First-principles data

compound; space group; theory; difference between the highest and the lowest plasma frequency [eV]
Li2IrF; P6_3/mmc, no. 194; r2SCAN+rVV10; 6.88